compound & space group & system & functional & remark & E$_{surf}$ [J/m^2] \\
\hline
monoclinic SrLaCdNbO$_6$ & P2$_1$ & (010) facet & DFT-r2SCAN & - & 1.16 \\
tetragonal Cs$_2$CuPdI$_5$ & P4/mmm & (001) facet & DFT-r2SCAN & perhaps lowered by a distortion & 0.08 \\
orthorhombic Sr$_3$BSbN$_2$ & Pnma & (121) facet & r2SCAN+rVV10 & - & 0.71 \\
monoclinic Li$_3$Zn$_4$NbS$_8$ & P2 & (120) facet & DFT-r2SCAN & - & 0.46 \\
L12 Pt$_3$Pb & Pm$\bar{3}$m & (111) facet & DFT-r2SCAN & - & 1.06 \\
orthorhombic MgAlGe & Pnma & (210) facet & DFT-r2SCAN & - & 0.59 \\
trigonal Zr$_4$CuAl$_7$ & P$\bar{3}$m1 & (0001) facet & DFT-r2SCAN & - & 1.62 \\
β-yttrium fluorosulfide & - & (10$\bar{1}$1) facet & r2SCAN+rVV10 & - & 0.97 \\
Li4Sr4Sb3As & Pm & (100) surface & r2SCAN+rVV10 & - & 0.81 \\
orthorhombic HgZnBeTe$_3$ & C222$_1$ & (310) facet & r2SCAN+rVV10 & - & 0.40 \\
trigonal HfTi$_2$Sn$_3$B$_2$O$_9$N$_2$ & P3 & (0001) facet & DFT-r2SCAN & - & 0.02 \\
triclinic Mg$_{15}$AlSi$_{15}$BAs$_{24}$P$_8$ & P1 & (110) facet & DFT-r2SCAN & - & 0.77 \\